| formula | space group | functional | result |
|---|---|---|---|
| MgPbS2 | I-42d, #122 | PBEsol | theoretical E_g 1.07 eV |
| C4CoLiO4 | I-4m2, #119 | PET-OMat-S (machine-learned potential) | atomic volume 13.9 Å³/atom |